Computed values

Within MS1, NbCrN [P4/nmm] is found to have an average DOS within approximately ±0.2 eV of the Fermi level of 0.374 states/eV per atom.

Within LDA, the (100) surface of PtTe5 [P2/m] (20.4 Å film) is found to have an average DOS within approximately ±0.2 eV of the Fermi level of 0.475 states/eV per atom.

A (10-10) thin film of MgY3N (approximately 8 Å thick, {211} in cubic notation, with lanthanum replacing the outermost yttrium) was studied in SOGGA, where its average DOS within approximately ±0.2 eV of the Fermi level equals 0.967 states/eV per atom.

A (100) thin film of Co3Ga (around 7 angstroms thick, outermost gallium swapped out for indium) was studied in PBEsol, where its average DOS within approximately ±0.2 eV of the Fermi level equals 1.298 states/eV per atom, its spin polarization near EF equals -66.51 % and its highest spin moment of any atom equals 1.786 Bohr magnetons.

Within HSE06, B2 RhZn(110) surface (18.9 Å thick layer) (remark: doubtful: the k-mesh, or the interpolation on it, may be too coarse) is found to have an average DOS within approximately ±0.2 eV of the Fermi level of 0.388 states/eV per atom.

Mg3PtPd2Ga3(10-10) surface [P-62m] (12.0 Å thick layer) was studied in TM (remark: doubtful), where its average DOS within approximately ±0.2 eV of the Fermi level equals 0.432 states/eV per atom.

A (10-10) film of Pd4Cu3Ga2 (about 7 Å thick (on the ordered crystal's own axes)) was studied in HSE06, where its average DOS within approximately ±0.2 eV of the Fermi level equals 0.258 states/eV per atom.

MnNi3Ga2(10-10) surface [P-3m1] (10.5 Å thick layer) was studied in LDA, where its average DOS within approximately ±0.2 eV of the Fermi level equals 0.619 states/eV per atom, its spin polarization near EF equals -23.16 % and its highest spin moment of any atom equals 3.626 Bohr magnetons.

Within HSE06, a (11-20) thin film of PdSnSe2 (film thickness ~8 Å, plane indexed on the ordered lattice, Pb replacing the outermost Sn atoms) is found to have an average DOS within approximately ±0.2 eV of the Fermi level of 0.415 states/eV per atom.

Within rMS-RPBEl, Sc6PtCu5(010) surface [Cmmm] (13.6 Å thick layer) is found to have an average DOS within approximately ±0.2 eV of the Fermi level of 0.768 states/eV per atom.

Within HSEsol, a free-standing 2D crystal of Hf2TaSe6 [R-3] (2-layer stack) is found to have an average DOS within approximately ±0.2 eV of the Fermi level of 0.343 states/eV per atom.

TiVWMn(110) surface [F-43m] (4.2 Å thick layer) was studied in r²SCAN, where its average DOS within approximately ±0.2 eV of the Fermi level equals 1.238 states/eV per atom.